When IrWO₅ (Amm2) is calculated with DFT-PBEsol, the lowest optical phonon at the zone centre (negative if imaginary) is 74.84 cm⁻¹.
We ran MEAM (force field) on MnFe₆Co (I4/mmm) and found that its energy relative to the P4/mmm order with 0% unlike pairs is -1.383 meV/atom.
When GaAlPSb (P3m1) (+3.38% shear strain between [1-100] and [0001]) is calculated with DFT-PBEsol, the lowest optical phonon at the zone centre (negative if imaginary) is 47.98 cm⁻¹.
We ran DFT-PBE on CdBeSSe (P3m1) and found that its lowest optical phonon at the zone centre (negative if imaginary) is 76.23 cm⁻¹.
We ran DFT-PBE on PdTe₂ (P3̄m1) and found that its lattice constant a is 4.092 Å, its lattice constant c is 5.196 Å, its density is 7.971 g/cm³, its mean distance to the nearest neighbour is 2.729 Å, its shortest distance from Pd to its first shell of neighbours is 2.729 Å and its longest distance from Pd to its first shell of neighbours is 2.729 Å. When it is measured, a = 4.037, c = 5.132 Å (merenskyite) and the density is 8.33 g/cm³ (Cd(OH)2 (C6) type, single crystal, pycnometry).
We ran PET-OMat-S (machine-learned potential) on K₃ZnCl₅ (I4/mcm) and found that its bulk modulus is 14 GPa.
We ran DFT-PBEsol on NiCu₇In₄ (P3̄m1) (at 16 GPa) and found that its computed band gap is 0.0 eV.
We ran DFT-PBEsol on In2Ga2NAs3 (Pm) (remark: doubtful) and found that its elastic Debye temperature is 287.4 K.